HSE06 on r²SCAN geometries run on indium gallium oxide (amorphous, 3 In per 1 Ga), O atom (bonded to 2 In and 1 Ga at 1.81 to 2.14 Å), defect-free, quenched sample 7 (remark: such values missed their lab check; a learned potential made the glass) finished: ¹⁷O quadrupole coupling constant (C_Q) = 4.79 MHz
binary-encounter-Bethe (BEB) theory on Hartree-Fock orbitals with an ωB97M-V threshold run on gaseous RuH(CO)3, name: tricarbonylhydridoruthenium (remark: not checked against measurements) finished: 10 eV total electron ionisation (EI) cross-section = 0.0621 Å²
PBEsol ΔSCF on r²SCAN+rVV10 geometries run on HfO2(-111) (monoclinic, clean surface), surface Hf atom (bonded to 6 O, and to S of the adsorbate; 1.4 Å below the adsorbate-free surface's top heavy atom) beside intact adsorbed thiophene, coverage 0.76 per nm² (remark: its lab check passed, but had no case like this; less sure for a transition metal in a compound) finished: Hf 4f7/2 relative binding energy (substrate line set to zero) = 0.08 eV
HSE06 on r²SCAN geometries run on amorphous indium gallium zinc oxide with an atomic ratio of In:Ga:Zn = 1:3:2, O atom (bonded to 1 In, 1 Ga and 1 Zn at 1.83 to 2.06 Å), defect-free, quenched sample 6 (remark: such values missed their lab check; a learned potential made the glass) finished: ¹⁷O quadrupole coupling constant (C_Q) = 6.26 MHz
rev-vdW-DF2//r²SCAN+rVV10 run on (2×1) Si(100) with one chlorine atom chemisorbed on each atom of the surface dimers, etch step (*Si)2(*SiCl)CCl → the surface without it + CCl2(g) (CCl2 leaving, with its neighbour's Cl; C in place of the reacting Si atom), 1.18 nm² cell (remark: r2SCAN+rVV10 missed its lab check on barriers; a spin crossing wasn't calculated; for the first to leave a perfect terrace; the products lie above the transition state; the saddle covers only part of the step) finished: forward barrier height ΔE‡ = 4.72 eV
r2SCAN meta-GGA run on Ga2O3 (C2/m), β-gallia-type structure, axes b < c < a, β = 104°, in compression along [001], other stresses relaxed (remark: past the first instability in r2SCAN) finished: transverse strain ε⊥ orthogonal to [010] and the load under an applied compressive strain of 24% = 14.3 %, transverse strain ε⊥ orthogonal to [010] and the load under an applied compressive strain of 24.2% = 14.5 %, transverse strain ε⊥ orthogonal to [010] and the load under an applied compressive strain of 24.5% = 15.3 %, transverse strain ε⊥ orthogonal to [010] and the load under an applied compressive strain of 25% = 16.7 %, transverse strain ε⊥ orthogonal to [010] and the load under an applied compressive strain of 25.5% = 19.2 %, transverse strain ε⊥ orthogonal to [010] and the load under an applied compressive strain of 26% = 23.3 %
HSE06 on r²SCAN geometries run on AlF3, F knock-on, α-AlF3 structure, bonded to 2 Al, 176-atom cell at 0 K, kicked about 3° off the line of one of its bonds, towards that neighbour, 3° from pointing at a bonded neighbour, 124° from the c axis, on a line that passes 0.1 Å from the Al atom 1.8 Å ahead, one trajectory after a recoil of 56.3 eV (remark: not checked against measurements; the pseudopotentials are a few % off in the closest collision) finished: trajectory maximum of E_pot − E_pot(perfect crystal) = 38.32 eV
LC-ωPBE-D3(BJ)/SMD//B3LYP-D4 run on neutral aqueous hydrolysis of SiH2(GeH3)–GeH3 (a cluster mimicking SiGe) at the Si–Ge bond, 6 further explicit waters, in pure water, associative path (remark: this method missed its lab check; ωB97M-V's barriers for Ge and SiGe are far above those from measured etch rates) finished: maximum Gibbs energy rise from the reactants or any minimum to a later transition state at 25 °C = 115.4 kJ/mol, base-10 logarithm of the per-bond Eyring rate (s⁻¹) in neat water at 25 °C = -7.4
r2SCAN meta-GGA run on zinc-blende GaP (#216), Zr_Ga, charge +1 finished: average Bader charge of 4 P atoms 2.5 Å from the defect center = -1.01 e, average Bader charge of 12 Ga atoms 3.9 Å from the defect center = 0.80 e, Bader charge on a single P atom at 4.5 Å from the defect centre = -0.80 e
r2SCAN meta-GGA run on Pt at the coincidence interface between Ru(0001) and β-Si3N4(0001), one solute atom per 1.58 nm², matched at 25:3 surface cells, rotated by 30°, Si3N4 strained by 2.6% and 2.6% (remark: this method missed its lab check; an idealized interface, with no sites tried inside the Si3N4; the fracture surfaces are metastable; includes a transfer of charge that parted faces wouldn't have) finished: solute-induced change in the work of separation per solute atom in the Rice-Wang model, solute on the Si3N4 side after fracture (negative = embrittling) = 1.50 eV, change in interfacial work of separation ΔW_sep per area, solute on the Si3N4 side after fracture = 0.15 J/m2
HSE06-D3(BJ)//r²SCAN+rVV10 run on fluorinated m-HfO2(-111) with 18.3 F/nm², reaction Hf* + 4 F* + 3 CF3COOH(g) → Hf vacancy + HfF(CF3COO)3(g) + 3 HF(g) at a top Hf atom (originally bonded to 6 F; already out on the surface, 6.3 Å from its lattice site), in a rebuilt form of the surface, 1.31 nm² cell (remark: r2SCAN+rVV10 missed its lab check on which materials etch; the surface has many rebuilt forms, and lower ones may exist; the surface is metastable, as it has a lower form) finished: ΔE_rxn per atom removed (overall reaction) = 3.00 eV
r²SCAN on r²SCAN+rVV10 geometries run on glassy Al3O3N, reaction Al-N + NH3 → Al-NH2 + H-N of one molecule with one Al-N bond, at the bond with the lowest transition state found (remark: barely checked against measurements; a learned potential made the glass; probably about 0.2 eV too low, to judge by coupled cluster on molecules; the search is unsure in glasses with a metal; the molecule may have easier ways to react; includes the molecule's move from another atom, where it may react more easily) finished: barrier height from the molecule's lowest-energy configuration adjacent to the bond = 0.03 eV
HSE06 ΔSCF on r²SCAN geometries run on amorphous indium gallium zinc oxide with an atomic ratio of In:Ga:Zn = 2:1:1, defect-free, quenched sample 8 (remark: such values missed their lab check; a learned potential made the glass) finished: change in the average core-level separation Eb(O 1s) − Eb(In 3d) compared with the In2O3 crystal = 0.07 eV, change in the mean core-level separation Eb(O 1s) − Eb(Ga 2p) compared with the β-Ga2O3 crystal = -0.44 eV, change in the average core-level separation Eb(O 1s) − Eb(Zn 2p) compared with the ZnO crystal = -0.49 eV
r2SCAN meta-GGA run on non-crystalline InGaZnO4, Ga atom (bonded to 4 O; to 5 O without the defect; 2.29 Å from the defect) at an O vacancy (charge +2; the missing O was bonded to 2 In and 2 Ga; nearest metals In at 2.2 Å, Ga at 2.3 Å, Ga at 2.4 Å, In at 2.7 Å and Ga at 3.3 Å) (remark: such values missed their lab check; a learned potential made the glass) finished: ⁷¹Ga C_Q = 11.2 MHz, ηQ = 0.40
r²SCAN on HSE06 geometries run on MgO (Fm-3m), Cd on Mg's site, charge +1, spin 1/2, about D2h symmetry, nucleus: O with 6 Mg at 2.09 to 2.12 Å, 2.94 Å from the atom with the most spin, mean of 4 alike (remark: in a test radical the isotropic part was over 25% off the all-electron value) finished: a_iso(¹⁷O) = -1.52 MHz, A_dip(¹⁷O) (A∥ = A_iso + 2A_dip) = -2.28 MHz
DFT-LDA run on Na/Sc co-doped zinc-blende ZnO (8.33% Na and 8.33% Sc, as fractions of cation sites), stress-free, one quasi-random Zn40Na4Sc4O48 cell (remark: not checked against measurements) finished: energy referenced to the wurtzite polymorph = 13.4 meV per formula unit
DFT-LDA run on 8-formula-unit perovskite CaTiO3 cell containing 1 La and 1 Li in place of Ca atoms, lowest arrangement found, stress-free, space group Pm, pseudocubic axes a ≤ b ≤ c (remark: not checked against measurements; the perovskite cell's tilts and polarity may come from its cation order) finished: average cation–anion–cation bond angle between linked octahedra = 153.0 °, largest deviation of α, β or γ from 90° = 1.2 °
r2SCAN meta-GGA run on indium gallium oxide (amorphous, 1 In per 5 Ga), Ga atom (bonded to 5 O; 3.87 Å from the defect) at an O vacancy holding two H (charge 0; as two H on metals; the missing O was bonded to 1 In and 2 Ga; nearest metals Ga at 2.0 Å, In at 2.0 Å, Ga at 2.4 Å, Ga at 3.0 Å and Ga at 3.2 Å) (remark: not checked against measurements; a learned potential made the glass; with the core hole its sign may differ) finished: initial-state contribution to the Ga 1s binding energy shift from the average over Ga atoms in the defect-free film = -0.09 eV, change in the atom's initial-state Ga 1s binding energy on introducing the defect = 0.24 eV
LAK on r²SCAN geometries run on amorphous indium gallium zinc oxide with an atomic ratio of In:Ga:Zn = 1:2:1, O atom (bonded to 1 Ga and 2 Zn; 3.65 Å from the defect) at an O vacancy holding one H (charge +1; as H on metal; the missing O was bonded to 1 In, 1 Ga and 1 Zn; nearest metals Ga at 1.8 Å, Zn at 2.3 Å, In at 2.6 Å, Ga at 3.2 Å and Zn at 3.3 Å) (remark: such values missed their lab check; a learned potential made the glass) finished: ¹⁷O quadrupole coupling constant (C_Q) = 4.76 MHz
LAK on r²SCAN geometries run on amorphous Ga-Zn oxide (Ga:Zn = 2:1), O atom (bonded to 2 Ga and 1 Zn; 1.56 Å from the defect) at interstitial H (charge -1; as a hydroxyl; nearest metals Ga at 2.3 Å, Zn at 2.4 Å, Ga at 2.5 Å, Ga at 2.5 Å and Zn at 2.7 Å) (remark: such values missed their lab check; a learned potential made the glass; metals trap two of the electrons; includes a lasting rearrangement of the glass; the sign means little, as η is near 1) finished: ¹⁷O quadrupole coupling constant (C_Q) = -3.41 MHz
r²SCAN+rVV10 run on unpassivated Cu(111) surface, reaction SiH3(NiPr2) → SiH3* + NiPr2* (dissociative adsorption), 0.88 nm² cell finished: change in activation energy on including ZPE, with the adsorbed state as the initial state = -0.06 eV, ZPE correction to the apparent activation barrier, measured from the separated reactants = -0.13 eV, zero-point energy correction to the adsorption energy before reaction = -0.07 eV, change in zero-point energy from the separated reactants to the product = -0.15 eV
HSE06 hybrid DFT run on CaF2 (Fm-3m), Pd on Ca's site (remark: this charge state isn't settled) finished: minimum Pd–F interatomic distance in charge state -1 = 2.31 Å, displacement of Pd from the lattice site in charge state -1 = 0.00 Å, minimum Pd–F interatomic distance in charge state -2 = 2.49 Å, displacement of Pd from the lattice site in charge state -2 = 0.76 Å, minimum Pd–F interatomic distance in charge state -3 = 2.56 Å, displacement of Pd from the lattice site in charge state -3 = 1.18 Å
harmonic transition-state theory on optB88-vdW//rev-vdW-DF2 run on elementary step TaI* → Ta* + I* on the Si-terminated TaSi2(10-12) surface bearing 15.7 pre-adsorbed Si per nm², 1.53 nm² cell (remark: the same calculation in rev-vdW-DF2 missed its lab check on clean surfaces' barriers; the surface itself rearranges; the layer rearranges into a lower form than its reference; an adsorbed state may be short-lived; counts from the reactant's rearranged layer; the top may be too high, as its layer is in a higher form than the reactant's; the layer is metastable) finished: log10 of the reverse reaction rate per site in s⁻¹ at unit coverages and 300 °C = 9.0
PBEsol ΔSCF on r²SCAN+rVV10 geometries run on (101) surface of α-cristobalite SiO2 with a single-silanol density of 4.9 nm⁻², V atom (in Cl2HOV; bonded to O and 2 Cl, and to 2 O of the surface) of the adsorbed product of the step O-VCl3* + H2O + H2O → O-VCl2(OH)* + HCl + H2O (earlier: VCl4 binds at O-H and loses Cl as HCl), coverage 0.61 per nm² (remark: not checked against measurements; the product may have lower forms; less sure, as electrons probably drifted into a level that the hole pulls down; about the mean of a spin-split line; less sure for a transition metal in a compound) finished: V 2p3/2 XPS chemical shift with respect to V bound to O and 3 Cl in gas-phase VOCl3 = -1.67 eV